Computed values

ZrAuAg2 [I4/mmm] was studied in PBEsol, where its Debye temperature (elastic) equals 246.6 K.
rhombohedral Al₅P₃Sb₂ [R3m, no. 160] was studied in PBEsol, where its Debye temperature (elastic) equals 385.6 K.
Within vdW-DF2, Li2TiF6 [P-31m] is found to have a Debye temperature (elastic) of 548.7 K.
monoclinic KNaIn₂I₄ [P2/m, no. 10] was studied in PBEsol, where its Debye temperature (elastic) equals 122.0 K.
Within PBEsol, rhombohedral HgPb₃Se₃Te [R3m, no. 160] is found to have a Debye temperature (elastic) of 120.9 K.
Within PBEsol, orthorhombic Nb₈Tl [Fmmm, no. 69] is found to have a Debye temperature (elastic) of 304.4 K.
Within PBEsol, trigonal Zn₂Cd₄SeTe₅ [P3m1, no. 156] is found to have a Debye temperature (elastic) of 180.1 K.
Within HSE12s, tetragonal CuCd₂GaTe₄ [I4̄, no. 82] is found to have a Debye temperature (elastic) of 195.7 K.
Within PBEsol, tetragonal Sr₄SSe₃ [P4/mmm, no. 123] is found to have a Debye temperature (elastic) of 281.2 K.
orthorhombic Ta₂ZrMoC₄ [Pmmm, no. 47] was studied in PBEsol, where its Debye temperature (elastic) equals 640.1 K.
monoclinic MgPb₂SnSe₄ [P2/m, no. 10] was studied in MACE-MPA-0 (machine-learned potential), where its Debye temperature (elastic) equals 193.8 K.
Within HSE06, orthorhombic Ti₃Ta₂NbCu₃Ru₃ [Cmm2, no. 35] is found to have a Debye temperature (elastic) of 381.9 K.
Within PBEsol, monoclinic Ta₁₀VMo [C2/m, no. 12] is found to have a Debye temperature (elastic) of 261.4 K.
hexagonal Nb₄SeS₃ [P6̄m2, no. 187] was studied in PET-OMAD-S (machine-learned potential), where its Debye temperature (elastic) equals 422.0 K.
CaAg2Se2 [P-3m1] was studied in vdW-DF2, where its Debye temperature (elastic) equals 206.9 K.
Cs2TlCl3 [Immm] was studied in PBEsol, where its Debye temperature (elastic) equals 127.9 K.
Within r2SCAN, rhombohedral Mg₂InNbO₆ [R3, no. 146] is found to have a Debye temperature (elastic) of 589.2 K.
tetragonal Ta₃W [P4/mmm, no. 123] was studied in r2SCAN, where its Debye temperature (elastic) equals 272.0 K.
TiAlAg2 [Cmcm] was studied in PET-OMat-S (machine-learned potential), where its Debye temperature (elastic) equals 311.2 K.
trigonal KRhS₂ [P3̄m1, no. 164] was studied in PBEsol, where its Debye temperature (elastic) equals 361.7 K.
Within PBEsol, tetragonal CdTl₂SiSe₄ [I4̄2m, no. 121] is found to have a Debye temperature (elastic) of 148.9 K.
Within LDA, Pb4GeSn3 [P2] is found to have a Debye temperature (elastic) of 164.9 K.
Within PBEsol, tetragonal PdAgZn [I4mm, no. 107] is found to have a Debye temperature (elastic) of 256.0 K.
monoclinic Ga₂AlN₂As [Cm, no. 8] was studied in PET-OMAD-S (machine-learned potential), where its Debye temperature (elastic) equals 490.1 K.